DFT results

cubic TiRuRhAl (F-43m, cubic), under biaxial strain of -1.2% in the (110) plane / HSE / energy relative to the unstrained cell 6.865 meV/atom / mean in-plane stress, positive in tension -6.196 GPa
trigonal In4Al2NAs5 (P3m1, trigonal), (0001) plane strained biaxially by -3%, remaining dimensions unchanged / r²SCAN / energy relative to the unstrained cell 23.58 meV/atom / mean in-plane stress, positive in tension -5.458 GPa
monoclinic Sr2Zn2As3 (C2/m, monoclinic), (001) plane strained biaxially by -3.6%, remaining dimensions unchanged / GGA-PBEsol / energy relative to the unstrained cell 29.16 meV/atom / mean in-plane stress, positive in tension -5.748 GPa
orthorhombic MgTeMoO6 (P21212, orthorhombic), (001) plane strained biaxially by +3%, remaining dimensions unchanged / r2SCAN+rVV10 / energy relative to the unstrained cell 15.50 meV/atom / mean in-plane stress, positive in tension 6.383 GPa
lanthanum stannate pyrochlore, uniaxial strain ε = +1.5% along [110] / PET-OMAD-S (machine-learned potential) / energy relative to the unstrained cell 1.681 meV/atom / uniaxial stress, positive in tension 2.452 GPa
NiAs-type BaO (P63/mmc), -3% biaxial strain in the (10-10) plane, other dimensions held / GGA-PBEsol / energy relative to the unstrained cell 22.53 meV/atom / mean in-plane stress, positive in tension -6.173 GPa
BC8 silicon, uniaxial strain ε = +1.2% along [001] / r²SCAN / energy relative to the unstrained cell 1.439 meV/atom / uniaxial stress, positive in tension 2.144 GPa
orthorhombic La2YBiO4Te2 (Amm2, orthorhombic), uniaxial strain ∥ [010]: -3%, transverse dimensions constant / MACE-MPA-0 (machine-learned potential) / energy relative to the unstrained cell 9.444 meV/atom / uniaxial stress, positive in tension -4.861 GPa
tetragonal Au8Ag (I4/mmm, tetragonal), uniaxial strain ε = +1% along [110] / EAM (force field) / energy relative to the unstrained cell 0.452 meV/atom / uniaxial stress, positive in tension 0.934 GPa
hexagonal Cd4Pd2GaAl (P-6m2, hexagonal), (0001) plane strained biaxially by +2.4%, remaining dimensions unchanged / r²SCAN (remark: doubtful) / energy relative to the unstrained cell 14.10 meV/atom
monoclinic InAl5As5Sb (Cm, monoclinic), uniaxial strain ∥ [010]: +1.6%, transverse dimensions constant / r²SCAN / energy relative to the unstrained cell 2.458 meV/atom / uniaxial stress, positive in tension 1.974 GPa
hexagonal Sc3Sb2Te (P63/mmc, hexagonal), uniaxial strain ε = -1% along [1-100] / MACE-MPA-0 (machine-learned potential) / energy relative to the unstrained cell 0.659 meV/atom / uniaxial stress, positive in tension -0.825 GPa